H2 adsorbed on amorphous WO3 with 4.1 OH per nm² (a model of tungsten's native oxide), carrying the product of Mo(C6H6)2 → Mo(C6H6)* + C6H6 (1.46 nm² supercell) was studied in r2SCAN+rVV10 (remark: one patch of a glass that a learned potential made; the precursor's own reaction is doubtful), where its shortest distance from the molecule's H to the surface's O equals 2.49 Å and its Q_Bader(adsorbate) equals 0.00 e.